First-principles data

formula & system & functional & remark & result \\
\hline
zirconium at the Σ19 (331)[1-10] symmetric tilt grain boundary in face-centered cubic copper & 1 solute atom per 1.11 nm² & RPBE & only its sign in r2SCAN was checked against measurements & ΔW_sep per solute atom (Rice-Wang), as-cleaved solute site, negative for embrittlement 0.82 eV \\
Au at the Σ19 (116)[1-10] symmetric tilt grain boundary in bcc Mo & 1 solute atom per 0.61 nm² & r2SCAN meta-GGA & only its sign was checked against measurements & ΔW_sep per solute atom (Rice-Wang), as-cleaved solute site, negative for embrittlement -0.70 eV; work of separation with solute minus that without, per area (solute not moved to another surface site after cleavage) -0.18 J/m^2 \\